First-principles data

r2SCAN ΔSCF on r2SCAN+rVV10 geometries run on hydroxylated m-HfO2(-111) with terminal and bridging OH coverages of 2.3 and 2.3 nm⁻², C atom (in C2H7HfNO; bonded to 3 H and N; one of 2 alike) of the adsorbed product of the step (O)2Hf(NMe2)2* + H2O → (O)2Hf(NMe2)(OH)* + HNMe2 (earlier: Hf(NMe2)4 binds at O-H and loses NMe2 as HNMe2, then the grafted group loses NMe2 as HNMe2 to another O-H), areal coverage of 0.76 per square nanometer (remark: its lab check passed, but had no case like this; the product may have lower forms) finished: core-level C 1s binding energy (from the vacuum level of the adsorbate-free surface, calibrated to one measured line) = 290.52 eV
r2SCAN ΔSCF on r2SCAN+rVV10 geometries run on amorphous InGaZnO4 with 6.9 OH per nm², C atom (in C6H17N2OZr; bonded to 3 H and C; one of 2 alike) of the adsorbed product of the step O-Zr(NEtMe)3* + H2O → O-Zr(NEtMe)2(OH)* + HNEtMe (earlier: Zr(NEtMe)4 binds at O-H and loses NEtMe as HNEtMe), coverage 0.86 per nm² (remark: its lab check passed, but had no case like this; one small patch, and a learned potential made the glass; the surface is metastable, as it has a lower form; the product may have lower forms) finished: core-level C 1s binding energy (from the vacuum level of the adsorbate-free surface, calibrated to one measured line) = 289.65 eV
RPBE ΔSCF on r2SCAN+rVV10 geometries run on bare Mo(110), C atom (bonded to H and 2 C, and to Mo of the surface; C-C 1.43 to 1.45 Å, C-surface Mo 2.58 Å) of intact adsorbed aniline, coverage 0.89 per nm² (remark: its lab check passed, but had no case like this) finished: core-level C 1s binding energy (from the Fermi level, calibrated to one measured line) = 284.61 eV
HSE06 ΔSCF on r2SCAN+rVV10 geometries run on hydrogen-passivated Si(100)-2×1 surface with a single H on every dimer atom, C atom (in C6H19AlN3; bonded to 3 H and N; C-N 1.48 Å; one of 2 alike) of reacted Al(NMe2)3 (turned into C6H19AlN3 (with H from the slab, on Si)), areal coverage of 0.85 per square nanometer (remark: its lab check passed, but had no case like this; other products may be lower) finished: core-level C 1s binding energy (from the vacuum level of the adsorbate-free surface, calibrated to one measured line) = 290.97 eV
PBEsol ΔSCF on r2SCAN+rVV10 geometries run on α-cristobalite SiO2(101) surface with 4.9 single silanol groups per nm², C atom (in C7H12HfNS; bonded to 3 H and N; one of 2 alike) of the adsorbed product of the step O-Hf(C5H5)(NMe2)2* + H2S → O-Hf(C5H5)(NMe2)(SH)* + HNMe2 (earlier: HfCp(NMe2)3 binds at O-H and loses NMe2 as HNMe2), areal coverage of 0.61 per square nanometer (remark: its lab check passed, but had no case like this; the product may have lower forms) finished: core-level C 1s binding energy (from the vacuum level of the adsorbate-free surface, calibrated to one measured line) = 291.00 eV
PBEsol ΔSCF on r2SCAN+rVV10 geometries run on clean RuAl(110) slab, C atom (bonded to O and Co, and to 2 Ru and Al of the surface; one of 3 alike) of intact adsorbed dicobalt hexacarbonyl tert-butylacetylene, areal coverage of 1.00 per square nanometer (remark: its lab check passed, but had no case like this; at best metastable, as a reacted form is lower) finished: core-level C 1s binding energy (from the Fermi level, calibrated to one measured line) = 285.52 eV
PBEsol ΔSCF on r2SCAN+rVV10 geometries run on Ru(0001), with a quarter layer of O in hcp hollows (2×2), C atom (bonded to H, 2 C and Ru, and to Ru of the surface) of intact adsorbed (benzene)(1,3-cyclohexadiene)ruthenium, coverage 0.99 per nm² (remark: its lab check passed, but had no case like this) finished: core-level C 1s binding energy (from the Fermi level, calibrated to one measured line) = 284.44 eV
PBEsol ΔSCF on r2SCAN+rVV10 geometries run on clean GaN(10-10) slab, C atom (bonded to H and 2 C; one of 5 alike) of intact adsorbed aniline, areal coverage of 1.01 per square nanometer (remark: its lab check passed, but had no case like this) finished: core-level C 1s binding energy (from the vacuum level of the adsorbate-free surface, calibrated to one measured line) = 290.22 eV
PBEsol ΔSCF on r2SCAN+rVV10 geometries run on clean Ir(111), C atom (in CH3; bonded to 3 H, and to Ir of the surface) of the adsorbed product of the step SiMe3* → SiMe2* + Me* (earlier: SiMe3(NMe2) dissociates at its bond to NMe2), areal coverage of 0.98 per square nanometer (remark: its lab check passed, but had no case like this; the product may have lower forms) finished: core-level C 1s binding energy (from the Fermi level, calibrated to one measured line) = 282.96 eV
r2SCAN ΔSCF on r2SCAN+rVV10 geometries run on clean NiAl(110) slab, C atom (in CO; bonded to O, and to Ni of the surface) of reacted COS (split into CO (on Ni) and S (on Al and Ni)), areal coverage of 1.08 per square nanometer (remark: its lab check passed, but had no case like this; other products may be lower) finished: core-level C 1s binding energy (from the Fermi level, calibrated to one measured line) = 286.18 eV
RPBE ΔSCF on r2SCAN+rVV10 geometries run on clean W(110), C atom (in C6H17N3Si; bonded to 2 H and N, and to 3 W of the surface) of reacted SiH(NMe2)3 (split into C6H18N3Si (on W) and H (on W)), areal coverage of 0.88 per square nanometer (remark: its lab check passed, but had no case like this; other products may be lower) finished: core-level C 1s binding energy (from the Fermi level, calibrated to one measured line) = 285.42 eV
PBEsol ΔSCF on r2SCAN+rVV10 geometries run on clean Rh(111), C atom (bonded to 3 H and C; 6.5 Å above the adsorbate-free surface's top heavy atom) of intact adsorbed Si(OEt)4, areal coverage of 1.01 per square nanometer (remark: its lab check passed, but had no case like this; the hole is probably overscreened in this small cell; a charge-transfer final state, so the main line may lie higher) finished: core-level C 1s binding energy (from the Fermi level, calibrated to one measured line) = 286.49 eV
RPBE ΔSCF on r2SCAN+rVV10 geometries run on clean CoSi2(111) with the surface stacking sequence Si/Co/Si, C atom (bonded to 3 H and C; C-C 1.52 Å) of intact adsorbed acetylacetone (enol), areal coverage of 0.91 per square nanometer (remark: its lab check passed, but had no case like this) finished: core-level C 1s binding energy (from the Fermi level, calibrated to one measured line) = 284.31 eV
PBEsol ΔSCF on r2SCAN+rVV10 geometries run on hydroxylated α-Al2O3(0001), with 15.3 bridging OH per nm², C atom (in C9H21O3Ti; bonded to 3 H and C; one of 6 alike) of the adsorbed product of the step O-H* + Ti(OiPr)4 → O-Ti(OiPr)3* + iPrOH, coverage 0.73 per nm² (remark: its lab check passed, but had no case like this; the product may have lower forms) finished: core-level C 1s binding energy (from the vacuum level of the adsorbate-free surface, calibrated to one measured line) = 289.01 eV
PBEsol ΔSCF on r2SCAN+rVV10 geometries run on hydroxylated m-ZrO2(-111) slab with 4.5 bridge-bonded OH per nm² of surface, C atom (in C9H17N2Zr; bonded to 3 H and N; one of 4 alike) of the adsorbed product of the step O-H* + ZrCp(NMe2)3 → O-Zr(C5H5)(NMe2)2* + HNMe2, areal coverage of 0.75 per square nanometer (remark: its lab check passed, but had no case like this; the product may have lower forms) finished: core-level C 1s binding energy (from the vacuum level of the adsorbate-free surface, calibrated to one measured line) = 289.97 eV
HSE06 ΔSCF on r2SCAN+rVV10 geometries run on gaseous trimethylborane (BMe3), C atom (bonded to 3 H and B; one of 3 alike), free molecule finished: core-level C 1s binding energy (from the vacuum level, calibrated to one measured line) = 289.91 eV, core-level C 1s binding-energy shift (relative to C bonded to 4 H in gaseous CH4) = -0.93 eV
r2SCAN ΔSCF on r2SCAN+rVV10 geometries run on β-Si3N4(0001) with 6.0 NH2 and 6.0 NH per nm², C atom (in C4H11NSi; bonded to 2 H, N and C) of the adsorbed product of the step N-SiH2(NEt2)* + H → N-SiH2(NEtCHMe)* + H2 (earlier: SiH2(NEt2)2 binds at N-H and loses NEt2 as HNEt2), coverage 0.67 per nm² (remark: its lab check passed, but had no case like this; the product may have lower forms) finished: core-level C 1s binding energy (from the vacuum level of the adsorbate-free surface, calibrated to one measured line) = 290.05 eV
RPBE ΔSCF on r2SCAN+rVV10 geometries run on clean Cu(111), C atom (bonded to 2 O and C) of intact adsorbed tBuCOOH, areal coverage of 1.14 per square nanometer (remark: its lab check passed, but had no case like this) finished: core-level C 1s binding energy (from the Fermi level, calibrated to one measured line) = 287.35 eV
PBEsol ΔSCF on r2SCAN+rVV10 geometries run on clean TiN(100) slab, C atom (bonded to H, N and 2 C; one of 2 alike) of intact adsorbed SiH3(NiPr2), areal coverage of 0.86 per square nanometer (remark: its lab check passed, but had no case like this; the hole is probably overscreened in this small cell) finished: core-level C 1s binding energy (from the Fermi level, calibrated to one measured line) = 286.66 eV
r2SCAN ΔSCF on r2SCAN+rVV10 geometries run on gaseous butanal, C atom (bonded to H, O and C), free molecule finished: core-level C 1s binding energy (from the vacuum level, calibrated to one measured line) = 293.65 eV, core-level C 1s binding-energy shift (relative to C bonded to 4 H in gaseous CH4) = 2.81 eV, initial-state part of the C 1s shift (relative to C bonded to 4 H in gaseous CH4) = 3.09 eV, final-state (screening) part of the C 1s shift (relative to C bonded to 4 H in gaseous CH4) = -0.28 eV